The reaction Zn(CH3)2(g) → ZnCH3* + CH3* (dissociative adsorption; ZnCH3 goes to the As atom and CH3 to the In atom) at two bonded surface atoms (bare In and bare As) on clean InAs(110) surface (1.57 nm² supercell) was studied in r2SCAN+rVV10, where its new Zn-As bond length in the product equals 2.32 angstrom and its new C-In bond length in the product equals 2.17 angstrom.